Formula, Space group, System, Theory, Remark, Result
monoclinic IGZO, P2/m, "Sn–N complex (Sn_In–N_O), ordered cations, In site: 6 O, ⟨d⟩ = 2.19 Å, O site: 1 Ga + 3 In, ⟨d⟩ = 2.15 Å, M = 1 μB (q = +1) and 0 μB (q = 0)", r2SCAN, the pair isn't bound at some charges; such values missed their lab check, "effective phonon energy at charge +1, +1/0 configuration coordinate 26 meV; Franck–Condon relaxation energy in charge state 0 after a vertical transition from charge state +1 0.88 eV; S (q = 0, from the q = +1 geometry) 23; effective phonon energy at charge 0, +1/0 configuration coordinate 32 meV; emission FWHM at 0 K for electron capture in charge state +1 0.47 eV"
amorphous In-Ga-Zn oxide (In:Ga:Zn = 1:4:1), -, "O atom (neighbours Ga at 1.84 Å (which has 4 O), Ga at 1.88 Å (4 O), In at 2.15 Å (6 O)), defect-free, quenched sample 8, 1 eV broadening, energy scale calibrated to ZnO's measured peak", r²SCAN with a full core hole, not checked against measurements; a learned potential made the glass, "O K-edge XANES peak height (absolute cross section, peak 1 of 2) 1.06 Mb; O K-edge XAS peak cross-section (peak 2 of 2) 0.93 Mb"